Cd$_8$O$_2$SSe$_5$ (P1); BEEF-vdW; energy of mixing from Cd4OS3 and Cd4OSe3 in the Pmn21 structure: 0.942 meV/atom
monoclinic Cd4OSe2S (Pc); DFT-HSE06; energy of mixing from Cd4OS3 and Cd4OSe3 in the Pmn21 structure: -0.251 meV/atom